DFT results

B1WC gives Cs2Cu2HfTe4 [#21] a computed smallest direct gap of 2.211 eV and a median energy of optical excitations of 5.589 eV. hybrid DFT (HSE06) predicts that GaIn3AlN5 [R3m] (-0.75% uniaxial strain along [11-20]) has a computed smallest direct gap of 1.133 eV, a ΔE vs. the undeformed cell of 0.477 meV/atom and a σ (uniaxial, tension positive) of -1.503 GPa. DFT (PBEsol) gives MgSc2SiO6 [#148] a computed smallest direct gap of 4.734 eV. DFT (LDA) gives Ba4CaTe5 [R-3m] a computed smallest direct gap of 1.887 eV.